Simulation summary

[PBEsol] (111) gamma''-FeN surface, no spin: surface formation energy = 1.44 J/m²